First-principles data

Within r²SCAN+rVV10, the (11-20) surface of Mg2HgTe3 (space group P3m1) is found to have an ionization energy of 5.6 eV.
The (010) surface of CuAlS2 (space group Pmc21) was studied in r²SCAN, where its ionization energy equals 5.1 eV.
Within r²SCAN, the (100) surface of RbAsOF2 (space group P212121) is found to have an ionization energy of 5.4 eV.
Within r²SCAN+U, the (001) surface of WMoO6 (space group P21/c) is found to have an ionization energy of 8.1 eV.
The (011) surface of WO3 (space group P212121) was studied in r²SCAN, where its ionization energy equals 8.2 eV.
The (110) surface of AlTa2O6 (space group P42/mnm) was studied in r²SCAN+rVV10, where its ionization energy equals 4.6 eV.
Within r²SCAN, the (100) surface of Ga2AlAs3 (space group Cmc21) is found to have an ionization energy of 5.4 eV.
The (001) surface of CuGaAl4Se8 (space group P-42m) was studied in r²SCAN, where its ionization energy equals 5.7 eV.
Within r²SCAN, the (110) surface of CaSn2O5 (space group Cmcm) is found to have an ionization energy of 6.4 eV.
The (100) surface of NaAuS (space group Ccc2) was studied in PBEsol, where its ionization energy equals 3.7 eV.
The (001) surface of CuAu-ordered CuAlSe2 (space group P-4m2) was studied in r²SCAN, where its ionization energy equals 4.8 eV.
The (0001) surface of Sr4Ta2O9 (space group P-3c1) was studied in r²SCAN, where its ionization energy equals 2.7 eV.
The (11-20) surface of LiLuMg12Se13S (space group P3m1) was studied in r²SCAN+rVV10, where its ionization energy equals 4.3 eV.
The (0001) surface of ZnPt3O7 (space group R-3) was studied in r²SCAN, where its ionization energy equals 6.7 eV.
Within r²SCAN, the (131) surface of tri-α-PbO2-type ZnTa2O6 is found to have an ionization energy of 7.3 eV.
Within r²SCAN, the (0001) surface of NaNbO2 (space group P63/mmc) is found to have an ionization energy of 2.7 eV.